First-principles data

1. CuAl₂ in No. 140, substitutional Ni on the Al site (NiAl): r2SCAN (remark: not checked against measurements) formation energy relative to that of Ni's most stable site (extreme Cu-rich limit, where a native defect costs no energy) 0.68 eV, formation energy relative to that of Ni's most stable site (extreme Al-rich limit, where a native defect costs no energy) 2.02 eV, formation energy relative to that of Ni's most stable site (chemical potentials midway between their two extremes) 1.35 eV
2. ZrSi₂ in No. 63, substitutional Ni on the Si site (NiSi), the 4c Si site whose nearest neighbor is Si at 2.39 Å: PBEsol (remark: not checked against measurements) formation energy relative to that of Ni's most stable site (extreme Zr-rich limit, where a native defect costs no energy) 0.07 eV, formation energy relative to that of Ni's most stable site (extreme Si-rich limit, where a native defect costs no energy) 1.45 eV, formation energy relative to that of Ni's most stable site (chemical potentials midway between their two extremes) 0.07 eV
3. Al₃Ti in No. 139, substitutional Ni on the Ti site (NiTi), D022 structure: r2SCAN (remark: not checked against measurements) formation energy relative to that of Ni's most stable site (extreme Al-rich limit, where a native defect costs no energy) 0.00 eV, formation energy relative to that of Ni's most stable site (extreme Ti-rich limit, where a native defect costs no energy) 1.08 eV, formation energy relative to that of Ni's most stable site (chemical potentials midway between their two extremes) 0.00 eV
4. CoSi₂ in No. 225, substitutional Ni on the Si site (NiSi): r2SCAN (remark: not checked against measurements) formation energy relative to that of Ni's most stable site (extreme Co-rich limit, where a native defect costs no energy) 1.75 eV, formation energy relative to that of Ni's most stable site (extreme Si-rich limit, where a native defect costs no energy) 3.15 eV, formation energy relative to that of Ni's most stable site (chemical potentials midway between their two extremes) 2.45 eV